First-principles data

1. SbPTe3 (No. 12): OFR2 density of states within about 0.4 eV of the Fermi level 0.168 states/eV per atom
2. MoCo3 (No. 59): optPBE-vdW density of states within about 0.2 eV of the Fermi level 0.912 states/eV per atom, spin polarisation near the Fermi level -8.18 %, largest spin moment on one atom 0.750 μB
3. Au5Ag2Cu (No. 139), (100) face, 8.0 Å thin film: PET-OMAD-S (machine-learned potential) surface energy 1.3 J/m²
4. SnGe5Te6 (No. 6), neutral point defect V_Ge (site 1 of 3), vs. pure elements, 24 atoms/cell: r2SCAN+SOC (remark: doubtful: it includes the strain energy of another functional's geometry) formation energy 0.3 eV